First-principles data

Within PET-MAD-S 1.6 (machine-learned potential), CsAgTe (cesium silver telluride) (space group P6̄m2, No. 187) is found to have an incompressibility of 26 GPa. NiPt₃Si₈ (nickel platinum silicide) (space group Pm3̄m, No. 221) was studied in DFT (r2SCAN), where its incompressibility equals 160 GPa. Al₅As₂BiSe₃ (space group Pmm2, No. 25) was studied in DFT-PBEsol, where its incompressibility equals 44 GPa. Within PET-OMAD-S (machine-learned potential), MgMoSe4 (space group P2/c) is found to have an incompressibility of 54 GPa. rock-salt GaN (space group Fm3̄m, No. 225) was studied in DFT (r2SCAN), where its incompressibility equals 240 GPa. In the lab, it shows a bulk modulus of 208 GPa (NaCl type, bulk material, high-pressure phase, high-pressure X-ray diffraction). the La-Ag-Mg-Ga compound LaAgMgGa₄ (space group P4/mmm, No. 123) was studied in DFT-PBEsol, where its incompressibility equals 67 GPa. Within DFT-PBEsol, AgCdCuS₄Sn (space group I4̄, No. 82) is found to have an incompressibility of 68 GPa. Within DFT-PBEsol, LaIrSi (lanthanum iridium silicide) (space group P4/nmm, No. 129) is found to have an incompressibility of 77 GPa. Hf₃S₂Se₂Te₂ (space group P3m1, No. 156) was studied in rVV10, where its incompressibility equals 33 GPa. ScHfMo4 (space group F-43m) was studied in DFT-PBEsol, where its incompressibility equals 192 GPa. Within DFT-PBEsol, AlAs₃BGaInN (space group P1, No. 1) is found to have an incompressibility of 93 GPa. In₂GaAl₂As₅ (indium gallium aluminum arsenide) (space group I4̄m2, No. 119) was studied in PET-OMAD-S (machine-learned potential), where its incompressibility equals 61 GPa. the Ti-Zn-Sn compound Ti₆ZnSn₂ (space group P6̄2m, No. 189) was studied in PET-MAD-S 1.6 (machine-learned potential) (remark: doubtful: it relaxed to a cell whose proportions differ from the given one's by over 8%), where its incompressibility equals 105 GPa. Br₅ClCs₂Si (space group I4mm, No. 107) was studied in PET-OMAD-S+D3(BJ) (machine-learned potential), where its incompressibility equals 16 GPa. Li₄Rb₄Se₃Te (space group I4mm, No. 107) was studied in DFT-PBEsol, where its incompressibility equals 22 GPa. Within SevenNet-0 (machine-learned potential), Ce₂AuZnSi₂ (cerium gold zinc silicide) (space group P6̄m2, No. 187) is found to have an incompressibility of 81 GPa.